Calculated properties

Within PBE0-D3(BJ)/SMD//B3LYP-D4 with 12 explicit outer waters, the aqueous deprotonation step [Sb(HO2)(OH)5]⁻ → [Sb(O2)(OH)5]²⁻ + H⁺ (ligand, in any protonation state: peroxide) (remark: the same calculation in ωB97M-V/SMD missed its lab check; the method's mean absolute error on like measurements is 2.2 log units) is found to have a pKa (25 °C) of 12.5.

Within r2SCAN meta-GGA, an O vacancy near the interface of GeO2 on Ge(111) (4.7 Å into the amorphous GeO2 from interface 1, at a site bonded to 2 Ge) (remark: one site in one model; the same calculation in HSE06 missed its lab check) is found to have an effective correlation energy U for defect charge q = +1 of -1.37 eV.